## Ag<sub>7</sub>Pb in No. 225
vdW-DF-C09 results
formation energy from the elements: 0.07 eV/atom

## Mg<sub>2</sub>Co<sub>2</sub>Pb in No. 127
GGA-PBEsol results
formation energy from the elements: 0.16 eV/atom